r2SCAN meta-GGA run on SrIr4B4 in P42/n finished: shear modulus = 86 GPa, Young's modulus = 230 GPa
HSE06 hybrid DFT run on Ag3SbS4 in I-42m, #121 finished: calculated band gap = 1.31 eV